According to PET-MAD-S 1.6 (machine-learned potential), Ga3As2Sb (space group P3m1, #156) (+1% equibiaxial strain in (0001)) has a ΔE vs. the undeformed cell of 2.041 meV/atom and an average in-plane stress (tensile positive) of 1.285 GPa.

According to DFT-PBEsol, Cd2SSe (space group R3m) (+2% biaxial strain in the (0001) plane) has a ΔE vs. the undeformed cell of 5.687 meV/atom and an average in-plane stress (tensile positive) of 1.823 GPa.

At the MACE-MPA-0 (machine-learned potential) level, Mg2TiSiO6 (space group R3, #146) (+1% [0001] uniaxial strain) shows a ΔE vs. the undeformed cell of 0.753 meV/atom and a uniaxial normal stress (compression negative) of 2.448 GPa.

At the MACE-MPA-0 (machine-learned potential) level, IrRh2Co9 (space group P-62m) (+1.5% biaxial strain in the (0001) plane) shows a ΔE vs. the undeformed cell of 7.595 meV/atom and an average in-plane stress (tensile positive) of 6.491 GPa.